| crystal | symmetry | case | method | LDA decomposition energy (compound minus competing-phase mixture) [meV atom⁻¹] |
|---|---|---|---|---|
| PdCuSn | P63/mmc, no. 194 | compare: mixture | LDA against the same mixture | 175 |